Computed values

Rh10SnPb (C2/m), +2% uniaxial strain along [100] by r²SCAN → longest Rh bond length in the first coordination shell 2.827 Å, avg. transverse strain εT -0.701 %